monoclinic HfO₂(1̄11) fluorinated to 18.3 F atoms/nm², C atom (bonded to 3 H and C) of intact adsorbed EtCOOH, at a coverage of 0.76/nm² by HSE06 ΔSCF on r2SCAN+rVV10 geometries (remark: not checked against measurements; the surface is metastable, as it has a lower form; a bond of the surface opens) -> C 1s chemical shift relative to C bonded to 3 H and C in gas-phase EtCOOH 0.07 eV
amorphous SiO₂ surface model (OH coverage = 4.1 nm⁻²), band of the O-H stretch of hydrogen-bonded OH bonded to Si (the lower in wavenumber of 2 such; one mode per cell) at the reacting site before the step O-H* + O-MoCl4* → (O)2MoCl3* + HCl (earlier: MoCl5 binds at O-H and loses Cl as HCl), simulation cell of 1.5 nm² by PBEsol (remark: such values missed their lab check in r2SCAN+rVV10; one small patch, and a learned potential made the glass) -> band position (harmonic approximation) 3339 cm⁻¹